K2ZrB2O6 (R-3m) by DFT-r2SCAN → bulk/shear modulus ratio 1.94, longitudinal sound velocity 6.26 km s⁻¹, transverse wave speed cT 3.46 km s⁻¹, Debye velocity 3.86 km s⁻¹, ΘD 490 K, minimum lattice contribution to the thermal conductivity 1.3 W/(m K)
Sc-Co-Cu compound Sc3CoCu2 (P4/mmm) by DFT-r2SCAN → distance between the nearest scandium and cobalt atoms 2.73 angstrom, distance between the nearest scandium and copper atoms 2.80 angstrom
Hf-Cu-Zn compound HfCuZn4 (P4/mmm) by DFT-r2SCAN → mean atoms-in-molecules (AIM) charge on Hf 0.94 e, mean atoms-in-molecules (AIM) charge on Cu -0.20 e, mean atoms-in-molecules (AIM) charge on Zn -0.19 e
LaYCo2Si4 (lanthanum yttrium cobalt silicide) (Amm2) by DFT-r2SCAN → zz component of the La electric-field-gradient tensor in its principal axis system 5.14 ×10²¹ V/m², La quadrupolar asymmetry parameter ηQ 0.54, absolute value of the nuclear quadrupole coupling constant of lanthanum 25.6 MHz, highest La NQR frequency 5.32 MHz, zz component of the Y electric-field-gradient tensor in its principal axis system 2.36 ×10²¹ V/m², Y quadrupolar asymmetry parameter ηQ 0.37
La-Ni-Al compound La5Ni2Al (I4/mcm) by DFT-r2SCAN → Drude plasma frequency 2.05 eV, RMS Fermi velocity 2.35 ×10⁵ m/s, ρ0 × λ 29.7 ×10⁻¹⁶ Ω m², ωp,min 2.04 eV, maximum Drude plasma frequency 2.09 eV, product of bulk resistivity and mean free path (ρ0λ) along the optimal axis 27.6 ×10⁻¹⁶ Ω m²
ZnKSbS3 (P21/m) by r²SCAN+rVV10 shifted to the HSE06 gap → computed absorption threshold measured from the band-gap energy 0.14 eV, direct absorption onset at α = 10 μm⁻¹ 3.21 eV, α at 589 nm (direct transitions only) 0.00 per μm, ideal solar cell efficiency η (thickness L = 0.5 μm, direct absorption) 7.7 %
Ru2ScSiC (Cmcm) by DFT-r2SCAN → real permittivity ε′ at 633 nm 3.0, imaginary part of the dielectric function at 633 nm 22
CdHPO3 (R-3) by r²SCAN+SOC → r2SCAN band gap with spin-orbit coupling 4.16 eV